Crystal	System	Method	Remark	Result
3C-SiC	migration of the $\mathrm{Sn_{Si}}$–$\mathrm{V_{Si}}$ pair, q=+1, unpaired electrons: 1	hybrid DFT (HSE06)	-	energy barrier for three-dimensional migration 7.95 eV; energy of the highest-lying transition state in which the impurity atom moves 6.82 eV
zinc blende CdTe	interstitial oxygen ($\mathrm{O_{i}}$) diffusion, q=0	DFT (r2SCAN)	this method missed its lab check	migration barrier in all three dimensions 0.93 eV
polar orthorhombic HfO$_2$	vacancy-mediated hafnium self-diffusion, q=-4	RPA+ on r2SCAN's orbitals	In 96 sites r2SCAN's value is 4.78 eV, so it may not be converged with the cell's size; not checked against measurements	migration energy for a single jump over the second-shortest distance (3.47 Å) 4.71 eV
hexagonal BN	interstitial magnesium ($\mathrm{Mg_{i}}$) diffusion, q=+2	RPA+ on r2SCAN's orbitals	this method missed its lab check	migration energy within the (0 0 1) plane 0.79 eV